Compound; Symmetry; Case; Method; Remark; E_surf [J m-2]
BaIn2Ga; Amm2; (010)-oriented surface, 5.0-Å-thick slab; HSEsol; doubtful: it includes the strain energy of another functional's geometry; 0.62
Sc2SbSe; Pmmn; (001)-oriented surface, 6.9-Å-thick slab; r²SCAN; -; 1.01
Mg3Ge2; P43212; (100) surface, 5.3 Å film; r²SCAN; doubtful: it includes the strain energy of another functional's geometry; 0.71
Sc2Te3; R-3; (10-10)-oriented surface, 8.1-Å-thick slab; LDA; doubtful: it includes the strain energy of another functional's geometry; 0.63
PdCu2Sn2; P-6m2; (11-20) surface, 4.4 Å film; PBEsol; -; 0.79
Nb4AlGeC2; P-6m2; (11-20)-oriented surface, 6.3-Å-thick slab; SevenNet-l3i5 (machine-learned potential); -; 2.11
W5Mo; C2/m; (110)-oriented surface, 9.0-Å-thick slab; r²SCAN; -; 3.98
Zr2CS MAX phase; P6_3/mmc; (11-20)-oriented surface, 6.8-Å-thick slab; PBEsol; -; 2.48
ordered PtGe0.5Sn0.5; Pmmn; (100)-oriented surface, 11.9-Å-thick slab; BLYP; doubtful: it includes the strain energy of another functional's geometry; 0.51
In5GaSb6; C2; (100)-oriented surface, 6.8-Å-thick slab; MACE-MPA-0 (machine-learned potential); -; 0.40
VB; I4_1/amd; (110)-oriented surface, 5.3-Å-thick slab; MACE-MPA-0 (machine-learned potential); -; 3.39
ordered Sr0.375Ca0.625; R-3m; (11-20)-oriented surface, 4.0-Å-thick slab; r²SCAN; -; 0.51
Cu2SiSe4; I-42m; (101)-oriented surface, 18.9-Å-thick slab; vdW-DF3-opt1; doubtful: it includes the strain energy of another functional's geometry; 0.44
Ru2BiO6; P-31m; (11-20) surface, 5.2 Å film; BLYP; doubtful: it includes the strain energy of another functional's geometry; 0.84
Mg3Pd2Ag3; P-62m; (10-10) surface, 18.8 Å film; mBEEF; doubtful: it includes the strain energy of another functional's geometry; 1.19
Ta4W5; I4/mmm; (101)-oriented surface, 9.1-Å-thick slab; r²SCAN; -; 3.53
Ti5PtZn2; I4/mmm; (100)-oriented surface, 9.5-Å-thick slab; PBEsol; -; 1.99
Ca2Ni3CuSi2; P3m1; (11-20) surface, 7.9 Å film; HSE12s; doubtful: it includes the strain energy of another functional's geometry; 1.40
MgSc5Se6; C2/m; (010)-oriented surface, 11.5-Å-thick slab; HSE06; doubtful: it includes the strain energy of another functional's geometry; 0.81
LiNbO2; R3m; (11-20) surface, 8.7 Å film; HISS+SOC; doubtful: it includes the strain energy of another functional's geometry; 2.45
VSn2; I4/mcm; (100)-oriented surface, 10.0-Å-thick slab; BEEF-vdW; doubtful: it includes the strain energy of another functional's geometry; 1.48
ScNiC2; P4/nmm; (100) surface, 6.7 Å film; r²SCAN+rVV10; -; 2.48
Fe5Ir; Cmmm; (010)-oriented surface, 13.0-Å-thick slab; r²SCAN; -; 2.57
TiCoAl; P6_3/mmc; (10-10)-oriented surface, 3.6-Å-thick slab; HSE06; doubtful: it includes the strain energy of another functional's geometry; 2.19